r²SCAN+rVV10 gives the added Ni atom (originally bonded to 4 Cl) carrying 1 Br (the surface has 1 Cl fewer) on NiCl2(10-14) slab with one more NiCl2 unit (1.44 nm² surface cell) a Bader charge q of the nickel atom of 1.00 e, an outward atomic displacement of Ni of 0.70 Å, a shortest Ni–surface bond length of 2.14 Å and a number of bonds still linking the Ni atom to the surface of 2.